DFT results

RbBa₂TaO₅ [Immm], (100) facet, film thickness 6.1 Å
functional: HSE
EA: 1.14 eV

BaSrCuSi₂O₇ [P2₁]
functional: r2SCAN+D4
net magnetic moment μ: 0.08 μB/atom

BaAgBiSe₃ [P2₁/m], (010) facet, film thickness 4.3 Å
functional: HISS
calculated minimum direct band gap: 2.656 eV

Ba₈Ir₄Cu₃Au [R3m]
functional: r²SCAN
N(E) within ~0.4 eV of E_F: 0.632 states/eV per atom
E_mix (ref. Ba₂IrCu and Ba₂IrAu, both R3m): 0.351 meV/atom

Cs4BeP2 [R-3m]
functional: HISS+SOC
calculated minimum direct band gap: 2.179 eV
directionally averaged hole effective mass (harmonic mean): 1.278 m0

TaRhCu₃Ni [R3m]
functional: GGA-PBEsol
v_L (polycrystal): 5.495 km s⁻¹
S-wave velocity of the polycrystalline material: 2.879 km s⁻¹
Debye temperature from elastic constants: 415.8 K

ThSiSe [I4/mmm]
functional: r²SCAN
cell parameter a: 4.003 Å
cell parameter along the c axis: 17.74 Å

Ba2CN2BrI [Cm], O substituting for N (site 1 of 2), 1 in 8
functional: r²SCAN
remark: doubtful: the moment doesn't fit the electron count, so bands are partly filled on this k-mesh
net spin magnetisation per cell: 0.776 Bohr magnetons
maximum local spin moment: 0.026 Bohr magnetons

Zn₂OS [I4̄2d], (110) facet, film thickness 5.2 Å
functional: HSE12
remark: doubtful: it includes the strain energy of another functional's geometry
surface energy per unit area: 0.63 J/m²

Sc₂Te₃ [P1̄], Bi on the Te site (4-fold site), 1 in every 18 substituted
functional: HSE
calculated widest band gap in the vicinity of the Fermi level: 0.533 eV
calculated energy gap between occupied and unoccupied states: 0.000 eV

BaCuSbSe3 [P21/m], (010) surface, 8.2 Å film
functional: HISS
calculated minimum direct band gap: 2.063 eV

Nb₇Au [P4/mmm]
functional: SOGGA
N(E) within ~0.4 eV of E_F: 0.862 states/eV per atom

Hf5Sn4 [P63/mcm]
functional: OFR2
N(E) within ~0.4 eV of E_F: 0.524 states/eV per atom

LiH₂N, neutral vacant H site in a sheet, 48-atom supercell
functional: TM
EA: 3.37 eV

Mg₃YCu₃ [P6₃/m], (0001) facet, film thickness 8.7 Å
functional: DFT-LDA
WF: 3.26 eV

ordered SnAs₀.₈P₀.₂ [I4/mmm]
functional: HISS
remark: doubtful
N(E) within ~0.2 eV of E_F: 0.351 states/eV per atom

Ti₂N [P3̄m1], neutral interstitial Ti, 27-atom supercell
functional: r2SCAN+rVV10
N(E) within ~0.4 eV of E_F: 0.703 states/eV per atom

Sr₃As₂ [P3̄m1]
functional: GGA-PBEsol
directionally averaged hole effective mass (harmonic mean): 0.256 m0

Ta₇Ni₆ [R3̄m], (101̄1) facet, film thickness 8.3 Å
functional: HSE
N(E) within ~0.2 eV of E_F: 0.629 states/eV per atom

Rb₂NaAsF₆ [Fm3̄m], neutral Na antisite on the Rb site, relative to the pure elements, supercell of 40 atoms
functional: DFT-LDA
remark: doubtful: it includes the strain energy of another functional's geometry
defect formation enthalpy ΔH_f: 0.88 eV

TaNb₂Co₉ [R3̄m], (0001) facet, film thickness 12.3 Å
functional: r²SCAN
WF: 4.87 eV

phi-AgIn₂ [I4/mcm], (100) facet, film thickness 13.6 Å
functional: BEEF-vdW
WF: 4.19 eV

ordered Ba₀.₅Ca₀.₅F [R3̄m], (101̄0) facet, film thickness 3.8 Å
functional: r2SCAN+SOC
surface energy per unit area: 0.50 J/m²

Ga₂AlPAs₂ [C2], neutral interstitial Ga, relative to the pure elements, supercell of 48 atoms
functional: MACE-MPA-0 (machine-learned potential)
defect formation enthalpy ΔH_f: 2.01 eV